HSE06 predicts that monoclinic RbCl<sub>2</sub>F (Cm, #8) has a calculated smallest valence-to-conduction band gap at the same k-point of 4.573 eV.